Computed values

fergusonite LuNbO4, Lu-site Ca (Ca(Lu)), 1/4 substitution by r2SCAN meta-GGA => total spin magnetic moment of the cell 0.982 μB, largest local spin magnetic moment μ_spin 0.070 μB